Simulation summary

aqueous [Mg(C2H3O2)(OH)(H2O)4], octahedral, singlet, ligand bound by 1 carboxyl O; ligand, in any protonation state: acetate by B3LYP-D4/C-PCM with no outer waters → Mg–O(carboxyl) distance 2.078 angstrom, Mg–OH bond length 1.964 angstrom, shortest Mg–OH2 bond length 2.132 angstrom, longest Mg–OH2 bond length 2.169 angstrom